an isolated pair of neutral Co and Ir atoms (lowest electronic state found, spin-unrestricted) was studied in scalar-relativistic r²SCAN, where its expectation value of S² at a separation of 0.35 Å equals 0.00, its expectation value of S² at a separation of 0.4 Å equals 0.00, its expectation value of S² at a separation of 0.45 Å equals 0.00, its expectation value of S² at a separation of 0.5 Å equals 2.01, its expectation value of S² at a separation of 0.6 Å equals 2.76 and its expectation value of S² at a separation of 0.7 Å equals 2.12. Within RPBE//rev-vdW-DF2, I* + NH₃* → HI* + NH₂* on Si-terminated CoSi₂(111) (remark: not checked against measurements) is found to have a reaction energy at infinite separation of the adsorbed species of 1.05 eV.